DFT results

TiN/HfO2/SiO2 heterostructure (t_HfO2 = 2.75 nm, t_SiO2 = 0.4 nm) whose cap, oxygen and contact planes respectively contain 1 Sc, 3 vacant site(s) and 4 vacant site(s) by PBEsol interface line-up with HSE06 oxide band edges => gate effective work function 4.25 eV